When YAgTe2O8 [I-4] is calculated with DFT (r2SCAN), the conduction-band density-of-states effective mass is 0.39 m₀, the effective density of states in the conduction band at 300 K is 6e+18 per cm³, the splitting between the lowest and second-lowest conduction bands is 2.20 eV, the valence-band hole effective mass is 4.7 m₀, the hole DOS effective mass is 11 m₀ and the hole effective density of states (Nv) at 300 K is 8.6e+20 per cm³.
We ran DFT (r2SCAN) on Ag2Se2O7 [P21/c] and found that its conduction-band density-of-states effective mass is 0.43 m₀, its effective density of states in the conduction band at 300 K is 7e+18 per cm³, its splitting between the lowest and second-lowest conduction bands is 1.13 eV, its valence-band hole effective mass is 2.5 m₀, its hole DOS effective mass is 3.3 m₀ and its hole effective density of states (Nv) at 300 K is 1.5e+20 per cm³.
When YSr$_2$AsO$_6$ [R$\bar{3}$, no. 148] is calculated with DFT (r2SCAN), the conduction-band density-of-states effective mass is 1.2 m₀, the effective density of states in the conduction band at 300 K is 3.1e+19 per cm³, the splitting between the lowest and second-lowest conduction bands is 1.95 eV, the valence-band hole effective mass is 2.6 m₀, the hole DOS effective mass is 9.3 m₀ and the hole effective density of states (Nv) at 300 K is 7.1e+20 per cm³.
We ran DFT (r2SCAN) on Li2ZnPdF8 [Cmmm] and found that its conduction-band density-of-states effective mass is 14 m₀, its effective density of states in the conduction band at 300 K is 1.3e+21 per cm³, its splitting between the lowest and second-lowest conduction bands is 0.04 eV, its valence-band hole effective mass is 2.5 m₀, its hole DOS effective mass is 5.6 m₀ and its hole effective density of states (Nv) at 300 K is 3.3e+20 per cm³.
When RuRhLa$_2$O$_8$ [P$\bar{1}$, no. 2] is calculated with DFT (r2SCAN), the conduction-band density-of-states effective mass is 17 m₀, the effective density of states in the conduction band at 300 K is 1.8e+21 per cm³, the ΔE to next CB (same spin) is 0.00 eV, the valence-band hole effective mass is 5.9 m₀, the hole DOS effective mass is 4.7 m₀ and the hole effective density of states (Nv) at 300 K is 2.5e+20 per cm³.
We ran r²SCAN+rVV10 on Rb2NbOCl5 [I4mm] and found that its conduction-band density-of-states effective mass is 3.3 m₀, its effective density of states in the conduction band at 300 K is 1.5e+20 per cm³, its splitting between the lowest and second-lowest conduction bands is 1.47 eV, its valence-band hole effective mass is 2.3 m₀, its hole DOS effective mass is 4.4 m₀ and its hole effective density of states (Nv) at 300 K is 2.3e+20 per cm³.
When Fr2NiVS4 [Fddd] is calculated with r²SCAN+rVV10, the conduction-band density-of-states effective mass is 11 m₀, the effective density of states in the conduction band at 300 K is 8.6e+20 per cm³, the ΔE to next CB (same spin) is 0.00 eV, the valence-band hole effective mass is 4.0 m₀, the hole DOS effective mass is 5.9 m₀ and the hole effective density of states (Nv) at 300 K is 3.6e+20 per cm³.
When Na3GdBr3Cl3 [R3] is calculated with r²SCAN+rVV10, the conduction-band density-of-states effective mass is 33 m₀, the effective density of states in the conduction band at 300 K is 4.7e+21 per cm³, the ΔE to next CB (same spin) is 0.04 eV, the energy of the opposite-spin conduction band minimum above the CBM is 1.19 eV, the valence-band hole effective mass is 3.6 m₀ and the hole DOS effective mass is 4.2 m₀.
When HgPbF$_4$ [I4/mcm, no. 140] is calculated with DFT (r2SCAN), the conduction-band density-of-states effective mass is 0.58 m₀, the effective density of states in the conduction band at 300 K is 1.1e+19 per cm³, the splitting between the lowest and second-lowest conduction bands is 2.09 eV, the valence-band hole effective mass is 3.6 m₀, the hole DOS effective mass is 7.2 m₀ and the hole effective density of states (Nv) at 300 K is 4.9e+20 per cm³.
When SnCaF$_6$ [Fm$\bar{3}$m, no. 225] is calculated with DFT (r2SCAN), the conduction-band density-of-states effective mass is 0.75 m₀, the effective density of states in the conduction band at 300 K is 1.6e+19 per cm³, the splitting between the lowest and second-lowest conduction bands is 3.74 eV, the valence-band hole effective mass is 5.6 m₀, the hole DOS effective mass is 21 m₀ and the hole effective density of states (Nv) at 300 K is 2.4e+21 per cm³.
When PaNaRbS$_3$ [P2$_1$/m, no. 11] is calculated with r²SCAN+rVV10, the conduction-band density-of-states effective mass is 9.7 m₀, the effective density of states in the conduction band at 300 K is 7.6e+20 per cm³, the ΔE to next CB (same spin) is 0.00 eV, the energy of the opposite-spin conduction band minimum above the CBM is 0.26 eV, the valence-band hole effective mass is 17 m₀ and the hole DOS effective mass is 13 m₀.
We ran r²SCAN+rVV10 on ZnCl$_6$ [P$\bar{1}$, no. 2] and found that its conduction-band density-of-states effective mass is 2.6 m₀, its effective density of states in the conduction band at 300 K is 1.1e+20 per cm³, its splitting between the lowest and second-lowest conduction bands is 0.48 eV, its valence-band hole effective mass is 1.9 m₀, its hole DOS effective mass is 4.8 m₀ and its hole effective density of states (Nv) at 300 K is 2.6e+20 per cm³.
We ran r²SCAN+U on FeSeO4 [Pmn21] and found that its conduction-band density-of-states effective mass is 0.46 m₀, its effective density of states in the conduction band at 300 K is 7.9e+18 per cm³, its ΔE to next CB (same spin) is 1.04 eV, its valence-band hole effective mass is 29 m₀, its hole DOS effective mass is 16 m₀ and its hole effective density of states (Nv) at 300 K is 1.6e+21 per cm³.
We ran DFT (r2SCAN) on IrCu$_6$O$_8$Br [Fm$\bar{3}$m, no. 225] and found that its conduction-band density-of-states effective mass is 7.2 m₀, its effective density of states in the conduction band at 300 K is 4.9e+20 per cm³, its ΔE to next CB (same spin) is 0.00 eV, its valence-band hole effective mass is 1.3 m₀, its hole DOS effective mass is 1.6 m₀ and its hole effective density of states (Nv) at 300 K is 4.9e+19 per cm³.
We ran DFT (r2SCAN) on Li2MgZrO4 [I-4m2] and found that its conduction-band density-of-states effective mass is 1.3 m₀, its effective density of states in the conduction band at 300 K is 3.6e+19 per cm³, its splitting between the lowest and second-lowest conduction bands is 1.00 eV, its valence-band hole effective mass is 1.6 m₀, its hole DOS effective mass is 4.3 m₀ and its hole effective density of states (Nv) at 300 K is 2.2e+20 per cm³.
We ran DFT (r2SCAN) on GdRb$_3$Si$_2$O$_7$ [P6$_3$/mmc, no. 194] and found that its conduction-band density-of-states effective mass is 0.41 m₀, its effective density of states in the conduction band at 300 K is 6.6e+18 per cm³, its ΔE to next CB (same spin) is 0.40 eV, its energy of the opposite-spin conduction band minimum above the CBM is 0.03 eV, its valence-band hole effective mass is 3.0 m₀ and its hole DOS effective mass is 4.3 m₀.
When Gd4Si3S12 [R3c] is calculated with DFT (r2SCAN), the conduction-band density-of-states effective mass is 17 m₀, the effective density of states in the conduction band at 300 K is 1.7e+21 per cm³, the ΔE to next CB (same spin) is 0.03 eV, the valence-band hole effective mass is 2.5 m₀, the hole DOS effective mass is 3.7 m₀ and the hole effective density of states (Nv) at 300 K is 1.8e+20 per cm³.
We ran r²SCAN+rVV10 on C$_{19}$H$_{15}$O$_2$P [P$\bar{1}$, no. 2] and found that its conduction-band density-of-states effective mass is 9.2 m₀, its effective density of states in the conduction band at 300 K is 7e+20 per cm³, its splitting between the lowest and second-lowest conduction bands is 0.08 eV, its valence-band hole effective mass is 5.4 m₀, its hole DOS effective mass is 6.3 m₀ and its hole effective density of states (Nv) at 300 K is 3.9e+20 per cm³.
When Np$_2$CdRb$_2$Se$_6$ [C2/m, no. 12] is calculated with r²SCAN+rVV10, the conduction-band density-of-states effective mass is 13 m₀, the effective density of states in the conduction band at 300 K is 1.1e+21 per cm³, the ΔE to next CB (same spin) is 0.16 eV, the valence-band hole effective mass is 2.3 m₀, the hole DOS effective mass is 4.5 m₀ and the hole effective density of states (Nv) at 300 K is 2.4e+20 per cm³.
We ran r²SCAN+rVV10 on Pb$_3$SrSe$_4$ [I4/mmm, no. 139] and found that its conduction-band density-of-states effective mass is 0.33 m₀, its effective density of states in the conduction band at 300 K is 4.8e+18 per cm³, its splitting between the lowest and second-lowest conduction bands is 0.06 eV, its valence-band hole effective mass is 0.17 m₀, its hole DOS effective mass is 0.25 m₀ and its hole effective density of states (Nv) at 300 K is 3.1e+18 per cm³.
When Na2Li2NiTeO6 [C2] is calculated with r²SCAN+U, the conduction-band density-of-states effective mass is 0.52 m₀, the effective density of states in the conduction band at 300 K is 9.5e+18 per cm³, the ΔE to next CB (same spin) is 0.87 eV, the valence-band hole effective mass is 15 m₀, the hole DOS effective mass is 9.2 m₀ and the hole effective density of states (Nv) at 300 K is 7e+20 per cm³.
We ran DFT (r2SCAN) on YCsSiO$_4$ [P2$_1$/m, no. 11] and found that its conduction-band density-of-states effective mass is 0.52 m₀, its effective density of states in the conduction band at 300 K is 9.4e+18 per cm³, its splitting between the lowest and second-lowest conduction bands is 0.76 eV, its valence-band hole effective mass is 4.5 m₀, its hole DOS effective mass is 7.3 m₀ and its hole effective density of states (Nv) at 300 K is 5e+20 per cm³.
When strontium magnesium niobate [P$\bar{3}$m1, no. 164] is calculated with DFT (r2SCAN), the conduction-band density-of-states effective mass is 0.83 m₀, the effective density of states in the conduction band at 300 K is 1.9e+19 per cm³, the splitting between the lowest and second-lowest conduction bands is 0.11 eV, the valence-band hole effective mass is 1.9 m₀, the hole DOS effective mass is 5.5 m₀ and the hole effective density of states (Nv) at 300 K is 3.2e+20 per cm³.
We ran r²SCAN+rVV10 on TiP2S6 [R3] and found that its conduction-band density-of-states effective mass is 8.9 m₀, its effective density of states in the conduction band at 300 K is 6.7e+20 per cm³, its splitting between the lowest and second-lowest conduction bands is 0.08 eV, its valence-band hole effective mass is 1.5 m₀, its hole DOS effective mass is 5.3 m₀ and its hole effective density of states (Nv) at 300 K is 3.1e+20 per cm³.
We ran r²SCAN+U on KCoP3O9 [P-6c2] and found that its conduction-band density-of-states effective mass is 26 m₀, its effective density of states in the conduction band at 300 K is 3.4e+21 per cm³, its ΔE to next CB (same spin) is 0.87 eV, its hole DOS effective mass is 19 m₀, its hole effective density of states (Nv) at 300 K is 2.1e+21 per cm³ and its VB1–VB2 splitting in the spin channel of the VBM is 0.00 eV.
When V$_4$OF$_{11}$ [P1, no. 1] is calculated with r²SCAN+U, the conduction-band density-of-states effective mass is 6.5 m₀, the effective density of states in the conduction band at 300 K is 4.1e+20 per cm³, the ΔE to next CB (same spin) is 0.24 eV, the energy of the opposite-spin conduction band minimum above the CBM is 1.08 eV, the valence-band hole effective mass is 8.5 m₀ and the hole DOS effective mass is 6.6 m₀.
We ran DFT (r2SCAN) on Ti$_3$La$_2$O$_9$ [I23, no. 197] and found that its conduction-band density-of-states effective mass is 0.80 m₀, its effective density of states in the conduction band at 300 K is 1.8e+19 per cm³, its splitting between the lowest and second-lowest conduction bands is 1.01 eV, its valence-band hole effective mass is 2.3 m₀, its hole DOS effective mass is 4.4 m₀ and its hole effective density of states (Nv) at 300 K is 2.3e+20 per cm³.
We ran DFT (r2SCAN) on sodium yttrium oxide [C2/c, no. 15] and found that its conduction-band density-of-states effective mass is 1.7 m₀, its effective density of states in the conduction band at 300 K is 5.6e+19 per cm³, its splitting between the lowest and second-lowest conduction bands is 0.00 eV, its valence-band hole effective mass is 4.3 m₀, its hole DOS effective mass is 7.0 m₀ and its hole effective density of states (Nv) at 300 K is 4.6e+20 per cm³.
When K2AcUSe4 [P2/m] is calculated with r²SCAN+rVV10, the conduction-band density-of-states effective mass is 0.38 m₀, the effective density of states in the conduction band at 300 K is 5.9e+18 per cm³, the ΔE to next CB (same spin) is 0.08 eV, the energy of the opposite-spin conduction band minimum above the CBM is 0.29 eV, the valence-band hole effective mass is 0.87 m₀ and the hole DOS effective mass is 1.4 m₀.
We ran DFT (r2SCAN) on Pb$_5$P$_3$O$_{12}$I [P6$_3$/m, no. 176] and found that its conduction-band density-of-states effective mass is 0.88 m₀, its effective density of states in the conduction band at 300 K is 2.1e+19 per cm³, its splitting between the lowest and second-lowest conduction bands is 0.00 eV, its valence-band hole effective mass is 0.68 m₀, its hole DOS effective mass is 4.0 m₀ and its hole effective density of states (Nv) at 300 K is 2e+20 per cm³.
We ran r²SCAN+rVV10 on elpasolite GdLiCs$_2$Br$_6$ and found that its conduction-band density-of-states effective mass is 28 m₀, its effective density of states in the conduction band at 300 K is 3.6e+21 per cm³, its ΔE to next CB (same spin) is 0.05 eV, its energy of the opposite-spin conduction band minimum above the CBM is 0.90 eV, its valence-band hole effective mass is 1.7 m₀ and its hole DOS effective mass is 6.1 m₀.
When phosphorus tetroxide [C2/c, no. 15] is calculated with r²SCAN+rVV10, the conduction-band density-of-states effective mass is 3.0 m₀, the effective density of states in the conduction band at 300 K is 1.3e+20 per cm³, the splitting between the lowest and second-lowest conduction bands is 0.26 eV, the valence-band hole effective mass is 2.0 m₀, the hole DOS effective mass is 5.5 m₀ and the hole effective density of states (Nv) at 300 K is 3.2e+20 per cm³.